1. RbFeF₄ (rubidium tetrafluoroferrate(III)) [#57]: r2SCAN+U shifted to the HSE06 gap RI (long-wavelength limit) 1.52, ε∞ 2.32, refractive index n (λ = 589 nm) 1.54, birefringence Δn at long wavelengths 0.038, 589 nm birefringence 0.042, Abbe number (νd) 42
2. Li₃PdSc₃O₈ [#166]: r2SCAN shifted to the HSE06 gap RI (long-wavelength limit) 2.07, ε∞ 4.30, refractive index n (λ = 589 nm) 2.14, birefringence Δn at long wavelengths 0.177, 589 nm birefringence 0.199, Abbe number (νd) 22
3. Rb₃EuSi₂O₇ [#194]: r2SCAN shifted to the HSE06 gap RI (long-wavelength limit) 1.63, ε∞ 2.64, refractive index n (λ = 589 nm) 1.65, birefringence Δn at long wavelengths 0.005, 589 nm birefringence 0.004, Abbe number (νd) 31
4. Ba₂AgBiO₆ [#12]: r2SCAN shifted to the HSE06 gap RI (long-wavelength limit) 2.55, ε∞ 6.52, refractive index n (λ = 589 nm) 3.21, birefringence Δn at long wavelengths 0.394, 589 nm birefringence 0.606, direct absorption edge (α = 1 μm⁻¹) 2.04 eV
5. Rb3Ce2AcS6 [C2/m]: r2SCAN+rVV10 shifted to the HSE06 gap RI (long-wavelength limit) 1.97, ε∞ 3.87, refractive index n (λ = 589 nm) 2.02, birefringence Δn at long wavelengths 0.083, 589 nm birefringence 0.095, Abbe number (νd) 26
6. BaRhAsO₆ [#149]: r2SCAN shifted to the HSE06 gap RI (long-wavelength limit) 2.29, ε∞ 5.23, refractive index n (λ = 589 nm) 2.35, birefringence Δn at long wavelengths 0.270, 589 nm birefringence 1.090, direct absorption edge (α = 1 μm⁻¹) 1.88 eV
7. C₁₁H₁₇NO₉Zn [#1]: r2SCAN+rVV10 shifted to the HSE06 gap RI (long-wavelength limit) 1.65, ε∞ 2.74, refractive index n (λ = 589 nm) 1.69, birefringence Δn at long wavelengths 0.220, 589 nm birefringence 0.254, Abbe number (νd) 26
8. KFe₂Se₃ [#63]: r2SCAN shifted to the HSE06 gap RI (long-wavelength limit) 2.56, ε∞ 6.53, refractive index n (λ = 589 nm) 3.13, birefringence Δn at long wavelengths 0.343, 589 nm birefringence 0.618, direct absorption edge (α = 1 μm⁻¹) 2.19 eV
9. YBr₂F [#71]: r2SCAN+rVV10 shifted to the HSE06 gap RI (long-wavelength limit) 1.77, ε∞ 3.14, refractive index n (λ = 589 nm) 1.81, birefringence Δn at long wavelengths 0.213, 589 nm birefringence 0.237, Abbe number (νd) 32
10. Rb₂PtNp₃O₁₂ [#166]: r2SCAN shifted to the HSE06 gap RI (long-wavelength limit) 2.20, ε∞ 4.86, refractive index n (λ = 589 nm) 2.34, birefringence Δn at long wavelengths 0.087, 589 nm birefringence 0.101, direct absorption edge (α = 1 μm⁻¹) 2.96 eV
11. SrNbAsO₆ [#149]: r2SCAN shifted to the HSE06 gap RI (long-wavelength limit) 1.94, ε∞ 3.75, refractive index n (λ = 589 nm) 1.98, birefringence Δn at long wavelengths 0.132, 589 nm birefringence 0.147, Abbe number (νd) 31
12. Na₂Co₂F₇ [#12]: r2SCAN+U shifted to the HSE06 gap RI (long-wavelength limit) 1.60, ε∞ 2.56, refractive index n (λ = 589 nm) 1.85, birefringence Δn at long wavelengths 0.072, 589 nm birefringence 0.274, direct absorption edge (α = 1 μm⁻¹) 2.16 eV
13. NaYSe2 [R-3m]: r2SCAN+rVV10 shifted to the HSE06 gap RI (long-wavelength limit) 2.34, ε∞ 5.47, refractive index n (λ = 589 nm) 2.48, birefringence Δn at long wavelengths 0.117, 589 nm birefringence 0.156, Abbe number (νd) 12
14. RbUNbO₆ [#74]: r2SCAN shifted to the HSE06 gap RI (long-wavelength limit) 2.04, ε∞ 4.18, refractive index n (λ = 589 nm) 2.12, birefringence Δn at long wavelengths 0.044, 589 nm birefringence 0.052, Abbe number (νd) 18
15. GaUI6 [C2/m]: r2SCAN+rVV10 shifted to the HSE06 gap RI (long-wavelength limit) 4.73, ε∞ 22.4, refractive index n (λ = 589 nm) 2.50, birefringence Δn at long wavelengths 3.453, 589 nm birefringence 0.178, direct absorption edge (α = 1 μm⁻¹) 0.16 eV
16. Li₆V₂OF₁₁ [#1]: r2SCAN+U shifted to the HSE06 gap RI (long-wavelength limit) 1.62, ε∞ 2.62, refractive index n (λ = 589 nm) 1.70, birefringence Δn at long wavelengths 0.285, 589 nm birefringence 0.457, direct absorption edge (α = 1 μm⁻¹) 2.85 eV
17. SnSiO3 [P2/c]: r2SCAN shifted to the HSE06 gap RI (long-wavelength limit) 1.91, ε∞ 3.67, refractive index n (λ = 589 nm) 1.97, birefringence Δn at long wavelengths 0.053, 589 nm birefringence 0.071, Abbe number (νd) 21
18. Sr₄PtTi₃O₁₂ [#83]: r2SCAN shifted to the HSE06 gap RI (long-wavelength limit) 2.29, ε∞ 5.23, refractive index n (λ = 589 nm) 2.39, birefringence Δn at long wavelengths 0.003, 589 nm birefringence 0.000, Abbe number (νd) 17
19. GdIrI₆ [#5]: r2SCAN+rVV10 shifted to the HSE06 gap RI (long-wavelength limit) 2.34, ε∞ 5.49, refractive index n (λ = 589 nm) 2.53, birefringence Δn at long wavelengths 0.073, 589 nm birefringence 0.109, direct absorption edge (α = 1 μm⁻¹) 2.77 eV
20. MgZn₂TeO₆ [#15]: r2SCAN shifted to the HSE06 gap RI (long-wavelength limit) 1.81, ε∞ 3.27, refractive index n (λ = 589 nm) 1.84, birefringence Δn at long wavelengths 0.052, 589 nm birefringence 0.056, Abbe number (νd) 32
21. RaCoPoO₆ [#5]: r2SCAN+U shifted to the HSE06 gap RI (long-wavelength limit) 2.17, ε∞ 4.71, refractive index n (λ = 589 nm) 2.30, birefringence Δn at long wavelengths 0.158, 589 nm birefringence 0.200, Abbe number (νd) 11
22. C₆H₃ONCl₄ [#2]: r2SCAN+rVV10 shifted to the HSE06 gap RI (long-wavelength limit) 1.81, ε∞ 3.27, refractive index n (λ = 589 nm) 1.88, birefringence Δn at long wavelengths 0.376, 589 nm birefringence 0.477, Abbe number (νd) 13
23. KCaBr₂Cl [#63]: r2SCAN+rVV10 shifted to the HSE06 gap RI (long-wavelength limit) 1.71, ε∞ 2.94, refractive index n (λ = 589 nm) 1.74, birefringence Δn at long wavelengths 0.027, 589 nm birefringence 0.030, Abbe number (νd) 40
24. YBi(AsO₄)₂ [#119]: r2SCAN shifted to the HSE06 gap RI (long-wavelength limit) 1.93, ε∞ 3.74, refractive index n (λ = 589 nm) 1.97, birefringence Δn at long wavelengths 0.078, 589 nm birefringence 0.077, Abbe number (νd) 34